{"compound": "F₆MgNi₂", "space_group": "P3̄1m", "method": "r²SCAN+U", "mean Mg Bader volume [Å^3]": 4.6, "mean Ni Bader volume [Å^3]": 8.6, "mean F Bader volume [Å^3]": 12.6}